Computed values

r²SCAN+rVV10 gives the (30-32) surface of CsXe34I (P-6m2) (remark: perhaps lowered by a distortion) a γ_surf of 0.08 J/m2.